Simulation summary

At the DFT (r2SCAN) level, the (001) surface of Pd3Pb2S2 (space group Pmmn) shows a work function Φ of 4.5 eV.

According to r2SCAN+rVV10, MgBeSe₂ (space group Pna2₁, orthorhombic) has a shear modulus of 29 GPa and an elastic modulus (E) of 76 GPa.

According to DFT (r2SCAN), Cu3Au3Ta2Te8 (space group R3m) (temperature: 300) has a maximum directional lattice thermal conductivity at 300 K from the Boltzmann transport equation with r2SCAN of 1.84 W/m·K, an average lattice thermal conductivity κL at 300 K without isotope scattering (Boltzmann transport equation, r2SCAN) of 1.84 W/m·K, a Γ_4ph/Γ_total of heat-carrying phonons at 300 K (r2SCAN, BTE) of 10.5 %, a cutoff MFP giving half of the total lattice thermal conductivity at 300 K by the BTE with the r2SCAN meta-GGA of 95.4 nm, a κ_lat along the a axis at 300 K from the phonon Boltzmann equation in r2SCAN of 1.84 W/m·K and a κL along b at 300 K (r2SCAN, phonon BTE) of 1.84 W/m·K.

At the r2SCAN with the gap of HSE06, with independent particles level, Bi₄O₄SeCl₂ (space group I4/mmm, tetragonal) shows a film k at 248 nm of 1.76 and a real part of the film's complex refractive index at 248 nm of 3.15.

At the r2SCAN+U level, CsNiO2 (space group P6/mmm) shows a net magnetic moment μ of 0.0 μ_B/atom.

When PbWO4 (I41/a) is measured, the highest zone-centre phonon is 905 cm⁻¹ (scheelite, Ag W-O stretch, Raman). According to DFT (r2SCAN), scheelite-type lead(II) tungstate (remark: without LO-TO splitting) has a highest-frequency Γ mode without LO–TO splitting of 914 cm⁻¹.

At the r2SCAN+rVV10 level, Mg₃Zr₄N₇ (space group Cmmm, orthorhombic) shows an incompressibility of 217 GPa.

At the DFT (r2SCAN) level, Sc₄Co₂Cd₂In₃(100) surface (space group P2/m, monoclinic) shows a specific surface energy of 1.1 J/m².

At the r2SCAN+D4 level, Ac₂HPO₂ (space group Cm, monoclinic) shows a formation energy from the elements of -2.5 eV per atom.

According to AMSET (on r2SCAN's bands), NaSr₂SbS₄ (space group Cm, monoclinic) (wavelength: 580, thickness: 500, diameter: 5, bias: 0, gap: HSE06, bands: semilocal) has a μn (photodiode) of 50.4 cm2/V·s and a μh (photodiode) of 27.9 cm2/V·s.

At the DFT (PBEsol) level, Zr₉S₂ (space group P2₁/c, monoclinic) shows an incompressibility of 118 GPa.

According to hybrid DFT (HSE06), CdGaAsSe (space group R3m, rhombohedral) has a theoretical min. direct gap of 1.07 eV.

At the hybrid DFT (HSE06) level, wolframite-type indium orthovanadate (space group P2/c, monoclinic) shows a formation energy from the elements of -2.0 eV per atom.

At the DFT (r2SCAN) level, Ca₃La₆BiP₂S₆ (space group R-3, rhombohedral) shows a formation energy from the elements of -2.1 eV per atom.

According to Boltzmann equation in r2SCAN, CsSn₃Sb₃ (space group Pnma, orthorhombic) (temperature: 300) has a BTE-calculated mean phonon thermal conductivity κph at 300 K using the r²SCAN functional of 0.87 W/m·K, a lowest principal lattice thermal conductivity at 300 K from the phonon Boltzmann equation with r2SCAN force constants of 0.20 W/m·K, a ratio of maximum to minimum directional lattice thermal conductivity at 300 K from the Boltzmann transport equation with the r2SCAN functional of 9.84, a ⟨Γ/ω⟩ (phonon BTE, r2SCAN, 300 K) of 1.38 % and a wave-like tunneling fraction of the lattice thermal conductivity at 300 K from the Boltzmann transport equation with r2SCAN of 6.80 %.

According to DFT (r2SCAN), the (212) surface of MgInGa2 (space group P4/mmm) (remark: perhaps lowered by a distortion) has a specific surface energy of 0.5 J/m².